r2SCAN predicts that Cu interstitial at the In core of the perfect 60° dislocation in InP [F-43m] (Burgers vector 1/2⟨110⟩, line along ⟨110⟩, glide plane (111), core structure: glide set, with a 5/7 ring and a single period, one defect per 16.7 Å of line) (remark: not checked against measurements; includes the potential of a charged line, which depends on the cell) has a transition level above the bulk valence band (+1/-1, at the core) of 0.66 eV.

r2SCAN gives Ta on Si's site at the perfect screw dislocation in Si [Fd-3m] (Burgers vector 1/2⟨110⟩, line along ⟨110⟩, core structure: glide set, reconstructed with a double period, one defect per 15.4 Å of line) (remark: not checked against measurements) a transition level above the bulk valence band (0/-1, at the core) of 0.52 eV, a transition level above the bulk valence band (+1/0, in the bulk) of 0.15 eV and a transition level above the bulk valence band (0/-1, in the bulk) of 0.51 eV.

r2SCAN predicts that Be_Al substitutional defect at a 30° Shockley partial with Al core in AlAs [F-43m] (Burgers vector 1/6⟨112⟩, line along ⟨110⟩, glide plane (111), core structure: glide set, with its core atoms paired along the line, one defect per 16.1 Å of line) (remark: not checked against measurements; includes the potential of a charged line, which depends on the cell) has a transition level above the bulk valence band (+1/-1, at the core) of 1.30 eV.

r2SCAN predicts that vanadium on the silicon sublattice at the Si-core 30° Shockley partial dislocation in SiC [F-43m] (Burgers vector 1/6⟨112⟩, line along ⟨110⟩, glide plane (111), core structure: glide set, with its core atoms paired along the line, one defect per 12.3 Å of line) (remark: not checked against measurements) has a transition level above the bulk valence band (+1/0, at the core) of 0.86 eV and a transition level above the bulk valence band (+1/0, in the bulk) of 1.07 eV.